rhombohedral C₂GeSc₄ (space group R3m), at the lattice parameters of In₄C₂Ge
functional: rev-vdW-DF2
average nearest-neighbour interatomic distance: 2.417 angstrom
average Sc-site bond length (first coordination sphere): 2.478 angstrom

tetragonal CdSb₂Si (space group P4/mmm), at the lattice parameters of CuSiSb₂
functional: DFT (PBEsol)
average nearest-neighbour interatomic distance: 2.890 angstrom
average distance from the Cd site to its 8 nearest neighbors: 3.063 angstrom

Se₂W, isolated sheet, at the lattice parameters of WS₂
functional: DFT (PBE)
average nearest-neighbour interatomic distance: 2.527 angstrom
z_max − z_min of the atomic positions: 3.465 angstrom
average distance from the Se site to its 3 nearest neighbors: 2.527 angstrom

tetragonal Co₃Fe₂Ni₃ (space group P4mm), uniaxial [110] strain of -2.25%, laterally clamped
functional: DFT (PBEsol)
average nearest-neighbour interatomic distance: 2.410 angstrom
shortest Fe–neighbor distance in the first coordination shell: 2.410 angstrom
longest Fe–neighbour distance in the first coordination sphere: 2.467 angstrom

orthorhombic S (space group Pbam), uniaxial [001] strain of +2%, laterally clamped
functional: PBE+D3(BJ)
average nearest-neighbour interatomic distance: 2.012 angstrom
shortest S–neighbor distance in the first coordination shell: 2.012 angstrom
longest S–neighbour distance in the first coordination sphere: 2.012 angstrom

SeSn, isolated sheet, at the lattice parameters of PbSe
functional: DFT (PBE)
average nearest-neighbour interatomic distance: 2.697 angstrom
z_max − z_min of the atomic positions: 2.714 angstrom
average distance from the Sn site to its 5 nearest neighbors: 3.030 angstrom

V2RuCoSi2 (space group Pmn21), +3.6% shear strain between [010] and [001]
functional: DFT (PBE)
average nearest-neighbour interatomic distance: 2.381 angstrom
shortest V–neighbor distance in the first coordination shell: 2.523 angstrom
longest V–neighbour distance in the first coordination sphere: 2.922 angstrom

high-temperature clinoenstatite (MgO₃Si) (space group C2/c), (001) biaxial strain, ε∥ = +3%, ε⊥ = 0
functional: DFT (r2SCAN)
average nearest-neighbour interatomic distance: 1.707 angstrom
shortest Mg–neighbor distance in the first coordination shell: 2.019 angstrom
longest Mg–neighbour distance in the first coordination sphere: 2.443 angstrom

TiSi2O6 (space group C2), +1.6% biaxial strain in the (001) plane, other dimensions held
functional: DFT (PBEsol)
average nearest-neighbour interatomic distance: 1.648 angstrom
shortest Si–neighbor distance in the first coordination shell: 1.627 angstrom
longest Si–neighbour distance in the first coordination sphere: 1.632 angstrom

tetragonal PdW₆Zn (space group P4/mmm), uniaxial [110] strain of -2.4%, laterally clamped
functional: DFT (PBE)
average nearest-neighbour interatomic distance: 2.763 angstrom
shortest Zn–neighbor distance in the first coordination shell: 2.758 angstrom
longest Zn–neighbour distance in the first coordination sphere: 2.848 angstrom

rhombohedral AuO₂V (space group R3̄m)
functional: DFT (PBE)
average nearest-neighbour interatomic distance: 2.160 angstrom
unit-cell parameter a: 2.834 angstrom
average distance from the V site to its 6 nearest neighbors: 1.936 angstrom

Mo2GaC MAX phase (space group P63/mmc), -3.6% biaxial strain in the (11-20) plane, other dimensions held
functional: DFT (r2SCAN)
average nearest-neighbour interatomic distance: 2.211 angstrom
shortest Ga–neighbor distance in the first coordination shell: 2.642 angstrom
longest Ga–neighbour distance in the first coordination sphere: 3.063 angstrom

GaS, isolated sheet, under an in-plane biaxial strain of +4.8%
functional: DFT (PBE)
average nearest-neighbour interatomic distance: 2.424 angstrom
z_max − z_min of the atomic positions: 4.501 angstrom
shortest S–neighbor distance in the first coordination shell: 2.424 angstrom
longest S–neighbour distance in the first coordination sphere: 2.424 angstrom

rhombohedral AgAuCl₂ (space group R3m)
functional: DFT (PBEsol)
average nearest-neighbour interatomic distance: 2.545 angstrom
unit-cell parameter a: 4.021 angstrom
cell parameter along the c axis: 19.83 angstrom
average distance from the Cl site to its 4 nearest neighbors: 2.693 angstrom

monoclinic ordered W₀.₅Mo₀.₅O₃ (space group Pc), shear strain of +3.6% between the [001] and [010] directions
functional: DFT (r2SCAN)
average nearest-neighbour interatomic distance: 1.787 angstrom
shortest O–neighbor distance in the first coordination shell: 1.723 angstrom
longest O–neighbour distance in the first coordination sphere: 1.919 angstrom

InSc2N3 (space group P-3m1), on the lattice of YSc2N3
functional: DFT (PBEsol)
average nearest-neighbour interatomic distance: 2.284 angstrom
average distance from the In site to its 6 nearest neighbors: 2.347 angstrom

orthorhombic GeMgO₅Ti (space group Amm2), (010) biaxial strain, ε∥ = +2.4%, ε⊥ = 0
functional: DFT (PBEsol)
average nearest-neighbour interatomic distance: 1.907 angstrom
shortest Mg–neighbor distance in the first coordination shell: 2.001 angstrom
longest Mg–neighbour distance in the first coordination sphere: 2.312 angstrom

ordered ZrSe₁.₅S₀.₅, isolated sheet, under an in-plane biaxial strain of +3%
functional: DFT (PBEsol)
average nearest-neighbour interatomic distance: 2.630 angstrom
z_max − z_min of the atomic positions: 3.096 angstrom
shortest Zr–neighbor distance in the first coordination shell: 2.565 angstrom
longest Zr–neighbour distance in the first coordination sphere: 2.714 angstrom

Al5N2PAs2 (space group R3m), -2.4% uniaxial strain along [0001], other dimensions held
functional: DFT (PBE)
average nearest-neighbour interatomic distance: 2.122 angstrom
shortest As–neighbor distance in the first coordination shell: 2.336 angstrom
longest As–neighbour distance in the first coordination sphere: 2.404 angstrom

cubic Co₂P (space group Fm3̄m), at the lattice parameters of Ir₂P
functional: DFT (PBE)
average nearest-neighbour interatomic distance: 2.420 angstrom
average distance from the Co site to its 4 nearest neighbors: 2.420 angstrom

orthorhombic HfO₃Se₅Ti₃ (space group Pmm2), at the lattice parameters of HfTa₃Se₅O₃
functional: DFT (PBEsol)
average nearest-neighbour interatomic distance: 2.165 angstrom
average Ti-site bond length (first coordination sphere): 1.890 angstrom

W3GaC (space group Pm-3m), on the lattice of Mn3GaC
functional: DFT (PBEsol)
average nearest-neighbour interatomic distance: 2.037 angstrom
average distance from the W site to its 2 nearest neighbors: 1.881 angstrom

trigonal GaISb (space group P3̄m1), at the lattice parameters of GaBiI
functional: PBE+D3(BJ)
average nearest-neighbour interatomic distance: 2.957 angstrom
average distance from the Sb site to its 9 nearest neighbors: 3.222 angstrom

monoclinic CdHg₂S₄Zn (space group Cm), shear strain of +3% between the [010] and [100] directions
functional: DFT (PBE)
average nearest-neighbour interatomic distance: 2.467 angstrom
shortest S–neighbor distance in the first coordination shell: 2.357 angstrom
longest S–neighbour distance in the first coordination sphere: 2.617 angstrom

CrTiN2 (space group P4/mmm), -3% uniaxial strain along [001], other dimensions held
functional: DFT (PBE)
average nearest-neighbour interatomic distance: 2.028 angstrom
shortest Cr–neighbor distance in the first coordination shell: 2.028 angstrom
longest Cr–neighbour distance in the first coordination sphere: 2.105 angstrom

InGaAs2 (space group P3m1), -3% biaxial strain in the (10-10) plane, other dimensions held
functional: DFT (PBE)
average nearest-neighbour interatomic distance: 2.488 angstrom
shortest In–neighbor distance in the first coordination shell: 2.578 angstrom
longest In–neighbour distance in the first coordination sphere: 2.613 angstrom

monoclinic PdSi₂Ti (space group P2₁/m), shear strain of +2.4% between the [001] and [010] directions
functional: DFT (PBEsol)
average nearest-neighbour interatomic distance: 2.418 angstrom
shortest Ti–neighbor distance in the first coordination shell: 2.554 angstrom
longest Ti–neighbour distance in the first coordination sphere: 2.736 angstrom

cubic Cl₆K₂W (space group Fm3̄m), (001) biaxial strain, ε∥ = +1%, ε⊥ = 0
functional: DFT (r2SCAN)
average nearest-neighbour interatomic distance: 2.616 angstrom
shortest Cl–neighbor distance in the first coordination shell: 2.368 angstrom
longest Cl–neighbour distance in the first coordination sphere: 2.373 angstrom

L10 FeNi, uniaxial [100] strain of +1%, laterally clamped
functional: DFT (PBE)
average nearest-neighbour interatomic distance: 2.514 angstrom
shortest Ni–neighbor distance in the first coordination shell: 2.514 angstrom
longest Ni–neighbour distance in the first coordination sphere: 2.540 angstrom

orthorhombic Ag₂Cu₇NiPt₂ (space group Pmm2), (001) biaxial strain, ε∥ = +2%, ε⊥ = 0
functional: DFT (LDA)
average nearest-neighbour interatomic distance: 2.582 angstrom
shortest Pt–neighbor distance in the first coordination shell: 2.567 angstrom
longest Pt–neighbour distance in the first coordination sphere: 2.735 angstrom

NbTe2, sheet
functional: DFT (PBE)
average nearest-neighbour interatomic distance: 2.811 angstrom
z_max − z_min of the atomic positions: 3.680 angstrom
unit-cell parameter a: 3.682 angstrom
average distance from the Nb site to its 6 nearest neighbors: 2.811 angstrom

trigonal Mo₂NbSe₈W (space group P3m1), (0001) biaxial strain, ε∥ = -3%, ε⊥ = 0
functional: PBE+D3(BJ)
average nearest-neighbour interatomic distance: 2.527 angstrom
shortest W–neighbor distance in the first coordination shell: 2.523 angstrom
longest W–neighbour distance in the first coordination sphere: 2.523 angstrom